First-principles data

Compound  Symmetry  Case  Theory  Remark  Result  measured
MgBeGe₂P₄  I-4  in the unit cell of MgBeSn₂P₄  GGA-PBEsol  doubtful  ε(0) 14  -
alpha-AgGaO₂  R-3m  sheared by +4.5% between the [11-20] and [0001] axes  mTASK  -  calculated direct gap Eg,dir 2.936 eV  unstrained AgGaO2 (β, Pna21): band gap = 2.1 eV
YRhTe  F-43m  biaxially strained by -0.8% in the (111) plane  PET-MAD-S 1.6 (machine-learned potential)  -  atomic volume 23 Å3/atom  -
Ba₃LaN₄  I4/mmm  -  GGA-PBEsol  -  DOS within ~0.2 eV of EF 0.402 states/eV per atom; VRH shear modulus G 38.86 GPa; E_Hill 98.72 GPa; single-crystal elastic constant C11 112.2 GPa; single-crystal elastic constant C12 29.69 GPa; single-crystal elastic constant C13 49.64 GPa  -
Zr2VRh  P4/mmm  -  GGA-PBEsol  without LO-TO splitting  highest Γ-point phonon frequency 242 cm-1  -
Ga3NAs2  P3m1  at 1.5 GPa  GGA-PBEsol  doubtful  ab-plane electron-phonon resistivity at room temperature 66.61 μΩ·cm; c-axis ρe-ph at room temperature 161.4 μΩ·cm; electron-phonon mass enhancement parameter λ 0.195; electronic MFP λe (T = 300 K) 10.61 nm  -
Mg₂Al₂O₅  Ima2  -  r2SCAN+D3(BJ)  doubtful  hole effective mass (harmonic mean over directions) 1.339 m_0  -
MgHgTe2  P3m1  -  r²SCAN  -  atomic volume 35 Å3/atom  -
In₄Sb₃Bi  P-43m  -  AM05  -  wavenumber of the lowest-lying optical phonon at the Brillouin zone centre (negative if imaginary) 31.37 cm-1  -
VPt2Ni2  C2/m  -  HSE  without LO-TO splitting  highest Γ-point phonon frequency 241 cm-1  -
K₂RbTlI₄  P2/m  -  TASK  -  electron band mass 0.79 m_0  -
GeSi₃  R-3  uniaxially strained by +1% along [0001], zero transverse strain  HSE  doubtful  calculated band gap Eg 0.2 eV  -
HfTiCN  R3m  under 7.5 GPa  r²SCAN  -  atomic volume 11 Å3/atom  -
KRhSe₂  R-3m  -  HSE  -  calculated band gap Eg 1.8 eV  -
Rb2CaCl2I2  I4/mmm  +2% biaxial strain in the (001) plane  r²SCAN  -  ε(0) 8  -
Mg₂Cd₂STe₃  Cm  under 1.5 GPa  HSE  -  calculated direct gap Eg,dir 2.146 eV  -
CsIrSe₂  P6₃/mmc  -  HSE  -  wavenumber of the lowest-lying optical phonon at the Brillouin zone centre (negative if imaginary) 31.19 cm-1  -
SrAg₂S₂  P-3m1  -  HSE  -  calculated direct gap Eg,dir 1.851 eV  -
hexagonal HgO  -  -  PET-OMat-S+D3(BJ) (machine-learned potential)  -  lattice thermal conductivity (κxx + κyy + κzz)/3 at room temperature 1.381 W/m-K; 300 K lattice thermal conductivity (LTC) transverse to the c axis 1.189 W/m-K; c-axis κ_lat at room temperature 1.764 W/m-K; κl,avg (300 K, no isotope scattering) 1.385 W/m-K  -
Au2ZrAl  P4/mmm  -  WC  doubtful  DOS within ~0.2 eV of EF 0.640 states/eV per atom; average Fermi velocity 5.639 10⁵ m/s  -
Nb₅Fe  P4/mmm  biaxially strained by +1.6% in the (001) plane  HSE  -  wavenumber of the lowest-lying optical phonon at the Brillouin zone centre (negative if imaginary) -26.55 cm-1  -
SrPtTeO₆  P312  -  GGA-PBEsol  -  incompressibility 104 GPa  -
La₆P₄TeSe  C2/m  -  r2SCAN+SOC  -  formation energy from the elements -2.0 eV atom⁻¹  -
Cu₂In₂Sb  P-3m1  -  HSE  -  calculated band gap Eg 0.0 eV  -